{"formula": "amorphous HfO2 with 6.7 F atoms/nm²", "case": "surface F atom (bonded to Hf; accepting an H bond from O; 1.6 Å below the adsorbate-free surface's top heavy atom) beside intact adsorbed EtOH, adsorbed at an areal density of 0.84/nm²", "xc": "PBEsol ΔSCF on r2SCAN+rVV10 geometries", "remark": "its lab check passed, but had no case like this; one small patch, and a learned potential made the glass; the surface is metastable, as it has a lower form; a bond of the surface opens", "F 1s binding energy (referenced to the vacuum level of the adsorbate-free surface, calibrated to one measured line) [eV]": 690.82}
{"formula": "a-SiO2 with OH coverage of 4.1 nm⁻²", "case": "F atom (bonded to Si of the surface) of adsorbed atomic F, adsorbed at an areal density of 0.69/nm²", "xc": "HSE06 ΔSCF on r2SCAN+rVV10 geometries", "remark": "its lab check passed, but had no case like this; one small patch, and a learned potential made the glass; the surface is metastable, as it has a lower form; a bond of the surface opens", "F 1s binding energy (referenced to the vacuum level of the adsorbate-free surface, calibrated to one measured line) [eV]": 692.97}